{"compound": "Rh2O3(II)-type aluminium oxide(100) slab", "method": "r2SCAN", "E_vac − E_VBM [eV]": 6.34}